Q: What does r²SCAN+U give for SnIn2NiO6 [R3, no. 146] (remark: without LO-TO splitting)?
A: The top zone-centre optical mode is 634 cm-1.

Task: estimate the r2SCAN meta-GGA result for CoSr2LiN2 [P4_2/mnm, no. 136].
Answer: rms displacement of N along c at 298 K 0.104 angstrom and u_rms of N perpendicular to c at 298 K 0.092 angstrom

Task: estimate the r²SCAN with spin–orbit coupling result for holes in SbF5 [C2/c, no. 15] (remark: The holes are so heavy that they may hop rather than move in bands, which the calculation assumes).
Answer: thermopower at room temperature for a doping level of 1e+18 cm⁻³ 828 μV K⁻¹, thermopower at room temperature for a doping level of 1e+19 cm⁻³ 630 μV K⁻¹, thermopower at room temperature for a doping level of 1e+20 cm⁻³ 432 μV K⁻¹ and thermopower at room temperature for a doping level of 1e+21 cm⁻³ 232 μV K⁻¹

Task: estimate the r2SCAN meta-GGA result for SnBi3O7 [C222_1, no. 20].
Answer: enthalpy of formation -1.35 eV atom⁻¹

Task: estimate the r2SCAN meta-GGA result for BeZnSe2 [Pna2_1, no. 33].
Answer: root-mean-square displacement of Zn along one axis at 298 K 0.101 angstrom, root-mean-square displacement of Be along one axis at 298 K 0.097 angstrom and root-mean-square displacement of Se along one axis at 298 K 0.083 angstrom

Q: What does r2SCAN meta-GGA give for GaCaGe [P6_3/mmc, no. 194]?
A: The superconducting energy gap is 0.58 meV, the superconducting gap spread is 98 %, the superconducting London penetration depth is 120 nm, the coherence length is 80 nm, the electronic specific heat coefficient γ including electron-phonon enhancement is 3.4 mJ/(K² mol of formula units) and the DOS at EF summed over both spin channels is 0.26 per eV per atom.

Task: estimate the r²SCAN+rVV10 result for monoclinic GeAs.
Answer: average second-order on-site IFC of Ge atoms 189 N/m and average second-order on-site IFC of As atoms 148 N/m

Task: estimate the r2SCAN meta-GGA result for brannerite-type MgV2O6 [C2/m].
Answer: average vibrational frequency of the magnesium atoms 263 cm-1, average vibrational frequency of the vanadium atoms 385 cm-1 and average vibrational frequency of the oxygen atoms 452 cm-1